First-principles data

amorphous InGaZnO4 (cooled at 3 K/ps), O atom (of those within 4 Å) whose 1s level changes most at interstitial H (charge -1)
functional: HSE06 ΔSCF on r²SCAN geometries
remark: not checked against measurements; a learned potential made the glass; without the cell's charged background, about 0.2 eV higher per unit of positive charge; most sites include a lasting rearrangement of the glass; most sites probably have a lower form
average O 1s binding energy shift of 28 sites with respect to the O average in the defect-free film: -0.32 eV
O 1s core-level binding energy shift relative to the O average in the defect-free film (minimum over 28 sites): -1.16 eV
O 1s core-level binding energy shift relative to the O average in the defect-free film (maximum over 28 sites): 0.77 eV
average O 1s binding energy of the 3 sites bonded to 2 Ga and 1 Zn minus the average for O in the defect-free film: -0.15 eV
mean O 1s binding energy of the 5 sites bound to 2 In, 1 Ga and 1 Zn minus that of all O atoms in the defect-free film: -0.11 eV
average O 1s binding energy of the 4 sites bonded to 1 In and 2 Ga minus the average for O in the defect-free film: -0.23 eV

isolated Ne⁰–Pt⁰ atom pair, lowest-lying state found, measured from the free-atom dissociation limit
functional: scalar-relativistic Hartree-Fock
remark: not checked against measurements; lacks spin-orbit coupling, which matters here
interatomic potential at 2.6 Å: 0.239 eV
interatomic potential at 2.8 Å: 0.143 eV

PhSH adsorbed on amorphous Si3N4 with 4.3 NH2 and 4.3 NH per nm², molecular adsorption, coverage 0.86 nm⁻²
functional: HSE06-D3//r²SCAN+rVV10
remark: not checked against measurements; one small patch, and a learned potential made the glass; the surface is metastable, as it has a lower form
adsorption energy, negative when adsorption is favourable: -0.98 eV

VRh3 in Pm-3m
functional: RPBE + Boltzmann transport
remark: the same calculation in r2SCAN missed its lab check
electron mean free path λ at 295 K, from the ρλ product and the phonon-limited resistivity: 7.78 nm
electronic mean free path at 295 K, weighted by contribution to the current: 9.04 nm

m-hafnium oxide, nitrogen dopant on an oxygen site (N<sub>O</sub>), oxygen site having 3 hafnium neighbours, mean distance 2.08 Å, excess of spin-up over spin-down worth 0 μB at charge +1 and 1 μB at charge 0
functional: HISS
remark: one charge is never the lowest (negative U); a lower electronic state was found; one vibration describes it poorly; the host also self-traps holes; from an extrapolated curve; such barriers missed their lab check, and real ones can be far lower
Marcus barrier for valence-band hole capture by the 0 charge state: 0.15 eV

isolated Zn adatom on H-passivated Si(111) with one H per top-layer Si atom
functional: r²SCAN+rVV10
remark: this method missed its lab check on metal adatoms
atomic adsorption energy with respect to the isolated atom (negative means binding): -0.100 eV

OSG (SiCOH) with a Si-CH<sub>2</sub>-Si to Si-O-Si ratio of 1:3 (Si<sub>32</sub>C<sub>16</sub>O<sub>48</sub>H<sub>32</sub> cell), one CO2 molecule, bottleneck site of one cell, centred 1.58 Å from the nearest atom of the original gas-free glass, encircled by 8 Si, 2 C and 6 O ring atoms, nearest contact oxygen to hydrogen at 2.32 Å
functional: PBE0-D3(BJ) on r²SCAN+rVV10 geometries
remark: not checked against measurements; the glass is a bond-switching model
percolation barrier for permeation through the glass, measured from the free gas: 0.45 eV
diffusion activation energy E<sub>D</sub> (maximum along the most favourable pathway through the glass, measured from the most stable site): 0.85 eV

N on O's site in amorphous Ga2O3, at an O site originally bonded to Ga at 1.90 Å, Ga at 1.90 Å, Ga at 1.98 Å
functional: HSE06 hybrid DFT
remark: a learned potential made the glass; not checked against measurements, and a related check on crystals missed; a single hole may be bound too weakly; one site in one model
(+/0) donor level below the conduction band: 2.27 eV
(0/−) acceptor level below the conduction band: 1.66 eV
(+/0) donor level above the valence band: 1.40 eV
(0/−) acceptor level above the valence band: 2.02 eV

the gas-phase dissociative ionization e⁻ + SeOF3 → SeF3 + O⁺ + 2 e⁻
functional: CCSD(T)//ωB97X-D3(BJ)
remark: not checked against measurements
thermochemical threshold at 0 K: 16.20 eV

fcc copper, palladium–vacancy pair (V<sub>Cu</sub>–Pd<sub>Cu</sub>), lowest-energy state along the hop path
functional: RPBE
remark: a rival form or path lies close; the same calculation in PBEsol missed its lab check
algebraically smallest eigenvalue of P<sub>ij</sub>, the elastic dipole tensor (positive if the crystal expands): -0.8 eV
intermediate eigenvalue of the elastic dipole tensor (positive for lattice expansion): 0.0 eV
highest principal component of the elastic dipole tensor, P<sub>max</sub> (positive for expansion of the host): 0.2 eV

wurtzite ZnO with Si on 2.08% of the cation sites and compensating vacancies on 2.08% of the cation sites, stress-free, one quasi-random Zn46SiO48 cell
functional: r²SCAN+rVV10
mean Zn charge state from Bader partitioning, positive for electron loss: 1.29 e
mean Si charge state from Bader partitioning, positive for electron loss: 3.30 e
mean O charge state from Bader partitioning, positive for electron loss: -1.31 e

wurtzite GaN in P63mc, interstitial Fe, charge +2, spin 2, about Cs symmetry, nucleus: Ga with 4 N at 1.89 to 2.06 Å and 1 Fe at 2.52 Å, 2.52 Å from the atom with the most spin, mean of 2 alike
functional: r²SCAN on HSE06 geometries
Voronoi atomic spin population ρ: -0.001 electrons

the reaction CHCHCHCHCH* → CHCHCHCH* + CH* on N/Ti-terminated TiN(100)
functional: harmonic transition-state theory on rev-vdW-DF2
remark: this method missed its lab check on barriers
base-10 logarithm of the forward reaction rate constant in s⁻¹ at 200 °C: -2.9
base-10 logarithm of the forward reaction rate constant in s⁻¹ at 300 °C: -0.1
base-10 logarithm of the forward reaction rate constant in s⁻¹ at 400 °C: 1.8
log₁₀(k_−1/s⁻¹), reverse step, per site with θ = 1 for each reacting adsorbate, T = 300 °C: 8.8

shorted PbTiO<sub>3</sub>-based FeCAP (P4mm phase, (001) orientation) with Pd(001) electrodes, 16 cation planes thick, ending in TiO2 below and PbO above, fcc Pd strained to fit the film, abrupt single-domain model, polarized away from the top interface
functional: TASK on r²SCAN+rVV10 geometries
remark: not checked against measurements; carriers spilled into the film in r2SCAN+rVV10, so barriers and fields reflect a pinned band edge, not the interface
out-of-plane E-field in the film (negative if depolarizing): -5.4 MV/cm

perovskite SrZrO3, (110) film at 0% biaxial strain, space group P-1, pseudocubic axes a ≤ b
functional: r²SCAN+rVV10
remark: not checked against measurements
unit-cell edge length a: 4.095 angstrom
lattice parameter b: 4.104 angstrom
cell parameter along the c axis: 4.100 angstrom
V/Z: 68.91 Å³
average cation–anion–cation bond angle between linked octahedra: 155.7 deg
largest departure of a unit-cell angle from 90°: 0.2 deg

zinc-blende InP in F-43m, Mo on In's site, charge +1, 2 unpaired electrons
functional: r²SCAN + T-matrix
remark: not checked against measurements; the defect's scattering is probably a little low; a weak resonance can come from the cell's size; leaves out scattering by the defect's spin or reorientation
resonance frequency for phonon scattering: 2.9 THz

gas-phase dissociative ionization e⁻ + CuCp(NMe3) → Cu(NMe3) + Cp⁺ + 2 e⁻
functional: ωB97M-V//ωB97X-D3(BJ)
remark: not checked against measurements
thermochemical threshold at 0 K: 11.63 eV

aqueous conversion of [Sc(OH)(H2O)5]²⁺ (octahedral, singlet) to [Sc(OH)(H2O)7]²⁺ (dodecahedral, singlet), balancing H2O in the liquid state
functional: r²SCAN-D4/SMD//B3LYP-D4 with no outer waters
remark: not checked against measurements
ΔG⦵ at 25 °C: 21.8 kJ mol⁻¹

Ir(111) (clean surface), surface Ir atom (bonded to 9 Ir, and to I and Ti of the adsorbate; 0.1 Å above the adsorbate-free surface's top heavy atom; one of 2 alike) beside reacted TiI4 (split into I2Ti (on Ir) and 2 × I (on Ir)), adsorbed at a surface density of 0.98 × 10¹⁴ per cm²
functional: r²SCAN on r²SCAN+rVV10 geometries
remark: other products may be lower
Bader charge on Ir in the ground state: -0.07 e
net Bader charge of the core-ionized iridium atom, core-hole charge included: -0.22 e

gas-phase dissociation Ni(CO)3(CNMe) → Ni(CO)2(CNMe) + CO, CNMe: methyl isocyanide
functional: r²SCAN-D4//ωB97X-D3(BJ)
remark: not checked against measurements
BDE at 0 K: 1.38 eV

α-cristobalite SiO<sub>2</sub>(101) with 4.9 Q³ silanols/nm², O atom (in Cl3HHfLaO2; bonded to Hf and La) of the adsorbed product of the step La-O-H* + HfCl4 → La-O-HfCl3* + HCl (earlier: LaCp3 binds at O-H and loses Cp as CpH, then H2O replaces the grafted group's Cp with OH, releasing CpH (twice)), adsorbed at a surface density of 0.61 × 10¹⁴ per cm²
functional: HSE06 ΔSCF on r²SCAN+rVV10 geometries
remark: not checked against measurements; the product may have lower forms
O 1s binding energy shift relative to O bonded to 2 H in gas-phase H<sub>2</sub>O: -4.53 eV

amorphous Y2Si2O7, reaction Si-O + H2O → Si-OH + H-O of one molecule with one Si-O bond, at one 1.64 Å bond picked as typical, with the attacked Si bonded to 4 O, and the leaving O to 1 Si and 2 Y at angles of 97° and 124° to the bond
functional: r²SCAN on r²SCAN+rVV10 geometries
remark: barely checked against measurements; a learned potential made the glass; other bonds change too; probably about 0.2 eV too low, to judge by coupled cluster on molecules; the search is unsure in glasses with a metal; the highest of 2 saddles; a higher saddle may lie on the way
relative TS energy ΔE<sub>TS</sub> (w.r.t. the gas-phase reactant and guest-free glass): 1.77 eV

intermediate in the aqueous cleavage of the Ge-Si bond of GeH2(SiH3)-SiH3 (a cluster model of SiGe) by water (helped by NH3), 3 further explicit waters, etchant at 1 mol/L, direct path with no adduct; at this point: with the bond broken and a new group on the center
functional: B3LYP-D4/C-PCM
d(Ge–Si) for the bond to the leaving group: 4.274 angstrom
new Ge–O bond length: 1.837 angstrom
∠(new ligand–central atom–leaving group): 45 deg

the gas-phase dissociative electron attachment e⁻ + SiN → Si⁻ + N, parent molecule: silicon mononitride
functional: ωB97M-V//ωB97X-D3(BJ)
remark: not checked against measurements; unsure, as CCSD(T) disagrees
thermochemical threshold at 0 K: 3.30 eV

aqueous ring-opening hydrolysis of Si(NH<sub>2</sub>)<sub>2</sub>NH(SiH<sub>2</sub>NH) (a cluster representing silicon nitride) via H<sub>3</sub>PO<sub>4</sub>-assisted Si–N cleavage at Si(NH<sub>2</sub>)<sub>2</sub>-NH, plus 3 explicit H2O, etchant conc. 1 M, proceeding associatively
functional: LC-ωPBE-D3(BJ)/SMD//B3LYP-D4
remark: this method missed its lab check; the change with temperature is unreliable; probably overstates the barrier, as another protonated group would leave first; another path, with a much lower barrier, may be taken instead; ωB97M-V's Si-N barriers are far below those from measured etch rates
log10 of the Eyring rate constant per bond (s⁻¹) at 80 °C and 1 M etchant: 0.1
log10 of the Eyring rate constant per bond (s⁻¹) at 160 °C and 1 M etchant: 2.5

platinum (Pt) in Fm-3m, freestanding 1.11-nm-thick (110)-oriented thin film, thickness 8 ML, temperature 300 K, current direction [1-10], resolved by atomic-sphere weights
functional: DFT (PBEsol)
relative contribution of atomic layer 1 from the top to the ballistic conductance: 14.4 %
relative contribution of atomic layer 2 from the top to the ballistic conductance: 12.7 %
relative contribution of atomic layer 3 from the top to the ballistic conductance: 11.8 %
relative contribution of atomic layer 4 from the top to the ballistic conductance: 11.1 %

yttrium cobalt carbide (YCoC<sub>2</sub>) in Amm2, cell setting with a < b < c
functional: RPBE + Boltzmann transport with electron-phonon scattering
remark: the same calculation in r2SCAN missed its lab check
electrical resistivity due to phonon scattering at 295 K, current along a: 43.5 micro-ohm cm
b-axis phonon-limited resistivity at 295 K: 73.5 micro-ohm cm
ρ<sub>ph</sub> along the c axis at 295 K: 54.6 micro-ohm cm
295 K lattice-scattering resistivity ρ<sub>ph</sub> (harmonic mean over the three principal axes): 54.6 micro-ohm cm
electron mean free path λ at 295 K, from the ρλ product and the phonon-limited resistivity: 4.69 nm

isolated H⁰–Te⁰ atom pair, lowest electronic state found, unrestricted calculation
functional: scalar-relativistic r²SCAN
⟨S²⟩ at 0.25 Å: 0.76
⟨S²⟩ at 0.3 Å: 0.76
⟨S²⟩ at 0.35 Å: 0.76
⟨S²⟩ at 0.4 Å: 0.76
⟨S²⟩ at 0.45 Å: 0.76
⟨S²⟩ at 0.5 Å: 0.76

C in Fd-3m, Si migration by the vacancy mechanism, path: the lowest for long-range travel, on C's site, paired with a vacancy of C, charge -2
functional: DFT (PBEsol)
remark: the same calculation in r2SCAN missed its lab check
minimum eigenvalue of ΔP<sub>ij</sub> = P<sub>ij</sub>(saddle) − ⟨P<sub>ij</sub>(ground state)⟩, averaged over orientations, P being the elastic dipole tensor (positive for expansion): -25.8 eV
second-largest eigenvalue of the migration dipole tensor P<sub>sad</sub> − ⟨P<sub>gs</sub>⟩, ground state averaged over its orientations, positive sign for dilation: 20.7 eV
largest principal value of the saddle-point elastic dipole tensor relative to the orientationally averaged ground-state dipole tensor (positive for lattice expansion): 31.8 eV

the gas-phase protolysis NbBr5 + HI → NbBr4I + HBr
functional: PW6B95-D3(BJ)//ωB97X-D3(BJ)
remark: the same calculation in ωB97M-V missed its lab check on transition metals' reaction enthalpies
enthalpy of reaction at 298 K: 4.5 kJ mol⁻¹

(Lu, Ta) co-doped monoclinic ZrO<sub>2</sub> (P21/c) with 12.5% Lu and 12.5% Ta on the cation sites, σ = 0, single SQS configuration, Zr<sub>24</sub>Lu<sub>4</sub>Ta<sub>4</sub>O<sub>64</sub>
functional: r²SCAN+rVV10
Lu effective coordination number: 6.7
mean Lu bond length: 2.217 angstrom
Zr effective coordination number: 6.7
mean Zr bond length: 2.141 angstrom
Ta effective coordination number: 6.5
mean Ta bond length: 2.044 angstrom

orthorhombic Pca2_1 HfO<sub>2</sub> with Gd and Sc on 6.25% and 6.25% of the cation sites and compensating V_O on 3.12% of the O sites, zero external stress, one Hf<sub>28</sub>Gd<sub>2</sub>Sc<sub>2</sub>O<sub>62</sub> SQS supercell, one domain, index 1 for the long axis and 3 for the polar axis, pointing along P relative to fluorite
functional: r2SCAN meta-GGA
remark: not checked against measurements
elastic stiffness coefficient c11 (Voigt notation): 358 GPa
elastic stiffness coefficient c22 (Voigt notation): 380 GPa
elastic stiffness coefficient c33 (Voigt notation): 389 GPa
elastic stiffness coefficient c23 (Voigt notation): 129 GPa
elastic stiffness coefficient c13 (Voigt notation): 113 GPa
elastic stiffness coefficient c12 (Voigt notation): 140 GPa